Computed values

When LaNiGa5 (P4/mmm) is calculated with GGA-PBEsol, the ΔHf is -0.47 eV per atom.

When Pt2K4Se3S (C2) is calculated with r²SCAN, the ΔHf is -1.09 eV per atom.

We ran rSCAN on Cd3ZnMg2Se3Te3 (Cm) (remark: doubtful: it includes the strain energy of another functional's geometry) and found that its ΔHf is -0.83 eV per atom.

When FeMnNb (Imma) is calculated with optB88-vdW (remark: doubtful: it includes the strain energy of another functional's geometry), the ΔHf is -0.18 eV per atom.